Computed values

formula  symmetry  system  functional  result
NiAs-type SnCu  P63/mmc  +1.2% biaxial strain in the (10-10) plane  PET-OMAD-S (machine-learned potential)  energy relative to the unstrained cell 1.918 meV/atom; mean in-plane stress, positive in tension 1.418 GPa
ordered MgS0.25Se0.75  No. 221  -1.6% [110] uniaxial strain  PBEsol  energy relative to the unstrained cell 1.863 meV/atom; uniaxial stress, positive in tension -1.892 GPa
zinc blende cadmium sulfide  -  biaxial ε_∥ = -1%, (110) plane  PBEsol  energy relative to the unstrained cell 1.636 meV/atom; mean in-plane stress, positive in tension -0.888 GPa
ordered Si0.25Ge0.75O2  No. 81  biaxial ε_∥ = +2.4%, (001) plane  LDA  energy relative to the unstrained cell 1.331 meV/atom; mean in-plane stress, positive in tension 0.603 GPa